When a rhombohedral Si₃C(112̄0) slab (R3m) (4.9 Å thick film) is calculated with DFT-PBEsol, the surface energy σ is 1.2 J m⁻².
We ran PBE+D3(BJ) on a sheet of rhombohedral indium selenide (InSe) (R3m) (1 monolayer) and found that its ionization potential is 6.0 eV.